DFT results

MgAl2O4 spinel; GAM; formation energy: -2.41 eV per atom [experiment: formation enthalpy -2303.6 kJ/mol (spinel, 298 K)]
V8N (Fm-3m); MACE-MPA-0 (machine-learned potential); formation energy: -0.17 eV per atom
LiSrN (P42/mmc); PBEsol+D3(BJ); formation energy: -0.68 eV per atom
NaAg2YCl6 (R-3); PBEsol; formation energy: -1.48 eV per atom
B2CTe (I-42d); PET-OMAD-S (machine-learned potential); formation energy: 0.43 eV per atom
Ba2ZrGeO6 (Fm-3m); LDA (remark: doubtful: it includes the strain energy of another functional's geometry); formation energy: -3.22 eV per atom
TiMoTe4 (Pmmn); HSE06 (remark: doubtful: it includes the strain energy of another functional's geometry); formation energy: -0.46 eV per atom
ordered Sc0.25In0.25Al0.5N (P2/m); TM; formation energy: -1.04 eV per atom
Al5P3O3 (Pmm2); HSE06; formation energy: -1.58 eV per atom
LiCuIn2Se4 (I-42m); HSE06; formation energy: -0.80 eV per atom
La3YO8 (Cm); TM (remark: doubtful: it includes the strain energy of another functional's geometry); formation energy: -3.03 eV per atom
Mg4ZnO5 (I4/m); LDA (remark: doubtful: it includes the strain energy of another functional's geometry); formation energy: -2.83 eV per atom
BaSrTlTaO6 (F-43m); MACE-MPA-0+D3(BJ) (machine-learned potential); formation energy: -2.62 eV per atom
ordered Ta1.5Nb0.5CSe2 (Cm); MACE-MPA-0 (machine-learned potential) (remark: doubtful: it includes the strain energy of another functional's geometry); formation energy: -0.78 eV per atom
YAu4In (Cmmm); PET-OMat-S (machine-learned potential); formation energy: -0.55 eV per atom
Sr2TlInCl2Br4 (Pm); rSCAN (remark: doubtful: it includes the strain energy of another functional's geometry); formation energy: -1.97 eV per atom
CoPdCu2N (P4/mmm); MACE-MPA-0 (machine-learned potential); formation energy: 0.10 eV per atom
Cd2ZnS2Te (I-4m2); r²SCAN+rVV10; formation energy: -0.72 eV per atom
ordered Si0.5Ge0.5O2 (Pnc2); optB86b-vdW; formation energy: -2.31 eV per atom
Cu2CrS4 (I-42m); r2SCAN (remark: doubtful: it includes the strain energy of another functional's geometry); formation energy: -0.47 eV per atom
LiIn3 (I4/mmm); r²SCAN+rVV10; formation energy: -0.20 eV per atom
ordered Sr0.75Ca0.25NiC (I-42m); HSE06; formation energy: 0.16 eV per atom
BaPbW2O6 (Fm-3m); HSE06; formation energy: -1.84 eV per atom
ordered Cs0.5K0.5RbTe (P-3m1); PBEsol; formation energy: -0.96 eV per atom
Cs2AlF5 (P4/mmm); SCAN; formation energy: -3.54 eV per atom
NbTiC (Pmmn); HSE06 (remark: doubtful: it includes the strain energy of another functional's geometry); formation energy: -0.66 eV per atom
YScPd2 (Fm-3m); HSE06; formation energy: -1.01 eV per atom
Sc2Ru4ZnGa (P4/mmm); PBEsol; formation energy: -0.28 eV per atom
GaGeS (R-3m); r²SCAN+rVV10; formation energy: -0.50 eV per atom
PbSn4S5 (R-3m); r2SCAN; formation energy: -0.46 eV per atom
PtAuAg2 (P4mm); MACE-MPA-0 (machine-learned potential); formation energy: 0.00 eV per atom
SbSeO (I4/mmm); LDA (remark: doubtful: it includes the strain energy of another functional's geometry); formation energy: -0.82 eV per atom